Calculated properties

Compound & Space group & Method & Remark & Formation energy [eV atom⁻¹] \\
\hline
NiCoSi₂ & P4mm & RPA@r2SCAN & - & -0.31 \\
As₂O₂Se & I4/mmm & r2SCAN & doubtful & -0.41 \\
AlGa₂In₂As₅ & I4̄m2 & HSE06 & - & -0.44 \\
TiWTa & Amm2 & r2SCAN & - & -0.01 \\
GaAg₂CaGe & I4mm & MS0 & - & -0.38 \\
NiAuMg₂ & P4/mmm & TPSS & - & -0.30 \\
GaAl3 & C2/m & vdW-DF & - & 0.05 \\
MgCaBa₂N₈ & C2 & r2SCAN & - & -0.41 \\
AuLa₂Sb & P4/mmm & PET-OMat-S (machine-learned potential) & - & -0.92 \\
RbK3Na2As2 & P3m1 & PBEsol & - & -0.36 \\
Al₅P₃AsSb & R3m & r2SCAN+SOC & - & -0.58 \\
CdZn₂BeSe₄ & P4̄2m & MACE-MPA-0 (machine-learned potential) & - & -0.68 \\
Mo₅WN₃ & P3m1 & PBEsol & - & -0.35 \\
Bi₂BaO₄ & R3̄m & r2SCAN+D4 & - & -1.82 \\
Ti₃HfN₄ & I4/mmm & HSE06 & - & -1.78 \\
GaRhNb₆ & Pm3̄ & r2SCAN & - & -0.29 \\
Cu₃Rh₂ & R3̄m & SG4 & - & 0.05 \\
Pb₂SeS₃ & Fmm2 & TPSS & - & -0.35 \\
Mo₂W₅Ta & I4/mmm & LDA & - & -0.05 \\
AuK₄RbSb₂ & R3̄m & HSE06 & - & -0.53 \\
PtPd₃GeSi₃ & P4mm & AM05 & doubtful: it includes the strain energy of another functional's geometry & -0.38 \\
Cs3RbN6Br2 & P4 & PET-OMat-S (machine-learned potential) & - & -0.79 \\
Ti₃Hf & P4/mmm & PET-OMAD-S (machine-learned potential) & - & 0.08 \\
HfMg₂Ge₃O₁₀ & Cm & MACE-MPA-0 (machine-learned potential) & - & -2.37 \\